Calculated properties

Calculations on the reaction Si2H6(g) → SiH3* + SiH3* (dissociative adsorption) at the two atoms of one dimer (bare Si and bare Si) on H-passivated Si$_{0.5}$Ge$_{0.5}$(001)-2×1, except at the reaction site (surface supercell of 2.46 nm²) with ωB97M-V//r²SCAN+rVV10 (remark: r2SCAN+rVV10 missed its lab check on barriers; one random arrangement of the alloy) yield a surface reaction barrier from the adsorbed reactant, E$_{act}$ of 0.47 eV, a ΔE‡ measured from the infinitely separated reactants of -0.12 eV, a reverse activation energy of 2.66 eV and an overall energy barrier (largest rise from any state to a later one) of 0.47 eV. Calculations on the etch step (*O)2SiF2 + CF4(g) → (*O)SiF3 + *OCF3 (CF4 breaking the Si-O back bond) on F/SiO$_2$(0001) (α-quartz, F coverage 9.7 nm⁻²) (in-plane cell area of 1.44 nm²) with RPBE//r²SCAN+rVV10 (remark: r2SCAN+rVV10 missed its lab check on barriers) yield an E(TS) − E(adsorbed reactants) of 4.49 eV, a transition-state energy minus the sum of the isolated reactant energies of 4.63 eV, a reverse activation energy of 1.82 eV and an overall energy barrier (largest rise from any state to a later one) of 4.63 eV. With HSE06-D3(BJ)//r²SCAN+rVV10, we obtain for the etch step (*Si)3SiF + HF(g) + H2O(g) → (*Si)2SiF2 + *SiH + H2O(g) (HF breaking the Si-Si back bond, with H2O as the proton's relay) on Si(111), with one H on each top Si atom (1.15 nm² cell) (remark: r2SCAN+rVV10 missed its lab check on barriers; a lower path may exist; other bonds change too) a forward activation barrier starting from the adsorbed reactant of 2.16 eV, a relative energy of the transition state, with the separated reactants as zero of 1.40 eV and a reverse barrier from the adsorbed products of 2.01 eV. With r²SCAN+rVV10, we obtain for the reaction [C4H10O3P]* + Mo(PhEt)2 → [C4H10O3P]Mo(PhEt)* + PhEt (Mo(PhEt)2 = bis(ethylbenzene)molybdenum) at a full inhibitor layer of butylphosphonic acid (bound by BuPO3H2 + OH* → PC4H10O3* + H2O; 5.4 per nm²) on a-Al$_2$O$_3$ (7.2 OH/nm²) (supercell area of 1.11 nm²) (remark: not checked against measurements; crowded by its periodic images; from a constrained structure, not a true saddle; one patch of a glass that a learned potential made; the constraint may raise the top; the reference layer relaxed to a lower form; the slab has a lower form) an E$_{TS}$ − E$_{IS}$, with the adsorbed state as initial state (IS) of 3.94 eV.